First-principles data

Q: What does r2SCAN+rVV10 give for one H2O molecule on free-standing monolayer 1H-MoS2 with a hole of one ring (three Mo and three S columns) (remark: r2SCAN+rVV10 missed its lab check on the few such cases measured; the empty sheet may be in a higher spin state; the gas bonds to the opening on its way, and may stay there; the molecule can also react with the sheet; only a gas that has settled in a well meets a barrier)?
A: The transition-state energy ETS for crossing the membrane, relative to the free gas is -1.73 eV.